DFT results

Formula & Case & Functional & Remark & Initial-state Ga 1s binding energy relative to the average for gallium in the defect-free film [eV] & Initial-state Ga 1s core-level shift (CLS) from the same atom's binding energy in the pristine structure [eV] \\
\hline
low-density a-InGaZnO$_4$ (ρ = 4.75 g/cm³) & Ga atom (bonded to 4 O; 2.68 Å from the defect) at interstitial H (charge -1; as H on metal; nearest metals In at 1.8 Å, Ga at 2.7 Å, Zn at 2.8 Å, Ga at 3.1 Å and In at 3.3 Å) & DFT-r2SCAN & not checked against measurements; a learned potential made the glass; usually not the lowest form at this charge; without the cell's charged background, about 0.2 eV higher per unit of positive charge; with the core hole its sign may differ & 0.03 & -0.23 \\